## single arsenic vacancy near the interface of fully strained In0.5Ga0.5P on (001)-oriented GaAs, 2.1 Å from interface 1 on the GaAs side, site with 4 Ga neighbors
HSE06 hybrid DFT results
remark: one site in one model; a metastable level; this method missed its lab check
ET,vert(+1→0) − EV(GaAs): 1.22 eV
relaxation energy after the vertical transition from charge +1 to 0: 0.46 eV
ET,vert(0→+1) − EV(GaAs): 0.37 eV
relaxation energy after the vertical transition from charge 0 to +1: 0.40 eV
total mass-weighted displacement, +1/0: 5.7 amu^½ Å

## an O vacancy near the interface of Al2O3 on As-terminated GaAs(001), 1.8 Å into the amorphous Al2O3 from interface 1, the upper As-terminated (001) face of GaAs against Al2O3, at a site bonded to 3 Al
HSE06 hybrid DFT results
remark: one site in one model; one charge is only metastable; the glass itself may hold the carrier; this method missed its lab check; includes rebonding
ET,vert(-1→0) − EV(GaAs): 0.41 eV
relaxation energy after the vertical transition from charge -1 to 0: 1.10 eV
total mass-weighted displacement, 0/-1: 8.0 amu^½ Å